{"compound": "VN", "space_group": "P-6m2", "system": "Ag on V's site, rich limits set by the pure elements or spontaneous vacancies, ignoring other compounds", "method": "optB86b-vdW on r2SCAN geometries", "remark": "not checked against measurements", "solution energy (V-rich, Ag from bulk Ag) [eV]": 6.79, "solution energy (N-rich, Ag from bulk Ag) [eV]": 4.06}
{"compound": "interstitial hydrogen in amorphous tin zinc oxide (Sn:Zn = 1:1)", "system": "sample-averaged value", "method": "HSE", "remark": "a learned potential made the glass; not checked against measurements; the RPA puts such levels lower in energy; some of its traps are shallow in r2SCAN, and may ionise in a larger cell", "transition level below conduction band (+1/-1, between each charge's most stable site) [eV]": -0.59}
{"compound": "Ta2C", "space_group": "P-3m1", "system": "Pt migration by the vacancy mechanism, on Ta's site, paired with a vacancy of Ta", "method": "optB86b-vdW on r2SCAN geometries", "remark": "not checked against measurements; the host rearranges differently round the pair and the lone vacancy", "solute-vacancy binding energy (positive if they attract) [eV]": 1.08}
{"compound": "solid C15H30N3O6Sb (SMILES CCN(CC)C(=O)[O][Sb]([O]C(=O)N(CC)CC)[O]C(=O)N(CC)CC)", "system": "crystal of discrete molecules packed in R-3, 2 f.u. in the primitive cell", "method": "rev-vdW-DF2", "lowest optical phonon wavenumber at Γ [cm-1]": 38}
{"compound": "4H-SiC", "space_group": "P63mc", "system": "Mg on Si's site next to vanadium (V, which isn't a vacancy) on Si's site, 4H polytype, charge -2, spin 1/2, on the quasi-cubic site of Si and the quasi-cubic site of Si, about C1 symmetry", "method": "PBEsol on HSE06 geometries", "net spin on all the C atoms [electrons]": -0.01, "net spin on all the Mg atoms [electrons]": 0.00, "net spin on all the Si atoms [electrons]": 0.11, "net spin on all the V atoms [electrons]": 0.91}
{"compound": "α-Al2O3", "system": "C-La pair (C_Al–La_Al), charge 0, spin 1/2, about C1 symmetry, nucleus: O with 1 C at 1.34 Å and 2 Al at 1.90 to 2.05 Å, 1.34 Å from the atom with the most spin", "method": "PBEsol on HSE06 geometries", "isotropic ¹⁷O hyperfine coupling a [MHz]": -32.7, "axial ¹⁷O hyperfine coupling b (A∥ = a + 2b) [MHz]": -13.0, "quadrupole coupling eQVzz/h of ¹⁷O [MHz]": -7.55, "net spin on the atom (in its Voronoi cell) [electrons]": 0.072}
{"compound": "interstitial H near the interfaces of the ZrO2/SiO2/Si(001) structure", "system": "4.9 Å into a-ZrO2 from interface 2 (first SiO2-ZrO2 interface), bonded to 1 O for q = +1, to 3 Zr for q = -1", "method": "HSE", "remark": "one site in one model", "net spin moment (charge state +1) [μB]": 0.00, "length of the H atom's shortest bond, to O (charge state +1) [Å]": 0.979, "intrinsic atomic orbital (IAO) charge of the H atom (charge state +1) [e]": 0.38}
{"compound": "α-cristobalite SiO2(101) with 4.9 single silanols per nm²", "system": "reaction O-H* + SnEt4 → O-SnEt3* + C2H6 (first ligand exchange), 1.63 nm² cell", "method": "RPBE//r2SCAN+rVV10", "remark": "not checked against measurements", "adsorption energy before reaction (negative if bound) [eV]": 0.52, "reaction energy (from the separated reactants to the separated products) [eV]": -0.73, "reaction energy (from the separated reactants to the separated products, at the best site found) [eV]": -0.70, "reaction energy (from the separated reactants to the adsorbed products, before desorption) [eV]": -0.59, "desorption energy of the gaseous product [eV]": -0.14}